Compound & Case & Method & Remark & Solution energy at the easiest hop's saddle (against bulk Nb) [eV] \\
\hline
an extra Nb atom in amorphous Ru50Zr50 & relaxed from the largest voids, mean over sites & RPBE on r2SCAN geometries & not checked against measurements; a learned potential made the glass; some hops end in hardly any well & 1.74 \\